DFT results

formula  symmetry  system  theory  result
CsSn5  P6/mmm  wavelength: 633, thickness: 10  PBEsol, from the optical spectrum  plasma energy of the free electrons 6.05 eV
cinnabar (HgS)  P3121  -  r2SCAN+rVV10  magnetic moment 0.00 μB per atom